Calculations on Sn₂Ir₂Mg in #164 with OFR2 yield a cell volume per atom of 19 Å^3/atom.

With HISS, we obtain for RhAgTl₂H₆ in #164 a cell volume per atom of 14 Å^3/atom.